Calculated properties

[r²SCAN] BeCdO2 (space group I-42d, No. 122), at 12 gigapascals: lowest optical-branch frequency at the BZ center (negative for an imaginary mode) = 127.2 cm⁻¹, average high-frequency dielectric constant = 4.208, directionally averaged long-wavelength refractive index = 2.051, optical birefringence (extraordinary minus ordinary) = -0.004
[r2SCAN+D3(BJ)-ATM] cubic zinc sulphide, applied [110]–[001] shear of +4.5%: lowest optical-branch frequency at the BZ center (negative for an imaginary mode) = 274.0 cm⁻¹, average high-frequency dielectric constant = 5.447, directionally averaged long-wavelength refractive index = 2.334; vs expt.: unstrained ZnS (F-43m): refractive index 2.26 (infrared ATR material); unstrained ZnS (sphalerite, F-43m): electronic permittivity 5.2
[GGA-PBEsol] LiAlTe2O8 (space group C2/m, No. 12): lowest optical-branch frequency at the BZ center (negative for an imaginary mode) = 86.95 cm⁻¹, average high-frequency dielectric constant = 3.774, directionally averaged long-wavelength refractive index = 1.943
[PET-OMAD-S+D3(BJ) (machine-learned potential)] InGa5Te3Se3 (space group Cm, No. 8), under uniaxial strain of -2% in the [010] direction: lowest optical-branch frequency at the BZ center (negative for an imaginary mode) = 34.92 cm⁻¹
[r²SCAN] MgIr2Ga (space group P4/mmm, No. 123), -1.5% (100) biaxial strain: lowest optical-branch frequency at the BZ center (negative for an imaginary mode) = 89.69 cm⁻¹
[GGA-PBEsol] CaScTaAu2 (space group I-4m2, No. 119): lowest optical-branch frequency at the BZ center (negative for an imaginary mode) = 73.19 cm⁻¹
[GGA-PBEsol] gallium niobate (GaNbO4) (space group F-43m, No. 216), +1.5% strain along [110], no Poisson relaxation: lowest optical-branch frequency at the BZ center (negative for an imaginary mode) = 65.86 cm⁻¹, average high-frequency dielectric constant = 2.465, directionally averaged long-wavelength refractive index = 1.570
[r²SCAN] TiTaMnIr (space group F-43m): lowest optical-branch frequency at the BZ center (negative for an imaginary mode) = 161.1 cm⁻¹
[HSE03] MgAuCuSn (space group F-43m, No. 216): lowest optical-branch frequency at the BZ center (negative for an imaginary mode) = 66.69 cm⁻¹
[GGA-PBEsol] MgCaO2 (space group R-3m), -2.4% biaxial strain in the (0001) plane: lowest optical-branch frequency at the BZ center (negative for an imaginary mode) = 219.7 cm⁻¹, average high-frequency dielectric constant = 3.681, directionally averaged long-wavelength refractive index = 1.919, optical birefringence (extraordinary minus ordinary) = 0.013
[MACE-MPA-0 (machine-learned potential)] CaCdZn2Te4 (space group R3m, No. 160): lowest optical-branch frequency at the BZ center (negative for an imaginary mode) = 15.89 cm⁻¹
[SOGGA] Na2RbPS4 (space group I-42m, No. 121): lowest optical-branch frequency at the BZ center (negative for an imaginary mode) = 55.24 cm⁻¹, average high-frequency dielectric constant = 3.714, directionally averaged long-wavelength refractive index = 1.927, optical birefringence (extraordinary minus ordinary) = 0.013